- trigonal Bi4Sb2Se3Te6 (space group #156), neutral vacancy on the bismuth sublattice (site 1 of 4), 45-atom cell, chemical potentials of the pure elements: rVV10 defect formation energy 2.65 eV
- cubic Fe3Sn7 (space group #229), neutral carbon in an interstitial position, 40-atom supercell, Sn-rich conditions: r2SCAN defect formation energy 2.33 eV
- rhombohedral Mg4Pd3 (space group #148), neutral vacancy on the magnesium sublattice (next to 7 Mg and 7 Pd), 28-atom supercell, Mg-rich conditions: PET-MAD-S 1.6 (machine-learned potential) (remark: doubtful: a label or description may not fit the structure that was computed) defect formation energy 0.08 eV
- tetragonal Ag5Cu2 (space group #139), neutral silver self-interstitial, 35-atom supercell, Ag-rich conditions: PET-MAD-S 1.6 (machine-learned potential) defect formation energy 2.26 eV
- ordered In0.875Ga0.125Se, neutral vacancy on the selenium sublattice (site 1 of 4) in a sheet, 32-atom cell, chemical potentials of the pure elements: PET-OMat-S (machine-learned potential) defect formation energy 2.42 eV
- rhombohedral Ti4CrCN4 (space group #166), neutral vacancy on the nitrogen sublattice (next to 3 Cr and 3 Ti), 40-atom cell, chemical potentials of the pure elements: SevenNet-0 (machine-learned potential) defect formation energy 0.96 eV
- monoclinic ordered In0.125Ga0.875As (space group #6), neutral vacancy on the arsenic sublattice (site 8 of 8), 32-atom cell, chemical potentials of the pure elements: optPBE-vdW (remark: doubtful: it includes the strain energy of another functional's geometry) defect formation energy 2.64 eV
- monoclinic PdIn (space group #12), neutral vacancy on the indium sublattice (next to 5 In and 6 Pd), 30-atom supercell, In-rich conditions: r2SCAN defect formation energy 2.03 eV
- rhombohedral Ca2PtSi (space group #160), neutral silicon antisite on the platinum site, 28-atom cell, chemical potentials of the pure elements: r2SCAN (remark: doubtful) defect formation energy 1.48 eV
- monoclinic HfTiWGe6 (space group #3), neutral vacancy on the germanium sublattice (next to 5 Ge, 1 Hf, 1 Ti and 3 W), 36-atom cell, chemical potentials of the pure elements: r2SCAN defect formation energy 1.23 eV
- monoclinic In2Ga5As5Sb2 (space group #8), neutral gallium self-interstitial, 42-atom cell, chemical potentials of the pure elements: r2SCAN+rVV10 (remark: doubtful: it includes the strain energy of another functional's geometry) defect formation energy 2.20 eV
- Hf3ZrO8 (space group Amm2), neutral O vacancy (site 1 of 6), 24-atom cell, from the pure elements: HSE06 (remark: doubtful) defect formation energy 6.25 eV
- monoclinic Ir2Co2PtAl5 (space group #12), neutral platinum antisite on the iridium site, 30-atom cell, chemical potentials of the pure elements: PBEsol (remark: doubtful: it relaxed to a cell whose proportions differ from the given one's by over 8%) defect formation energy -0.13 eV
- tetragonal YAlSi (space group #109), neutral argon in an interstitial position, 30-atom cell, chemical potentials of the pure elements: r2SCAN defect formation energy 6.29 eV
- cubic Nb3Co (space group #223), neutral cobalt antisite on the niobium site, 32-atom supercell, Nb-rich conditions: PET-MAD-S 1.6 (machine-learned potential) defect formation energy 0.63 eV
- hexagonal Hf3Ta2Ge3 (space group #193), neutral vacancy on the tantalum sublattice, 32-atom cell, chemical potentials of the pure elements: PET-MAD-S 1.6 (machine-learned potential) defect formation energy 2.05 eV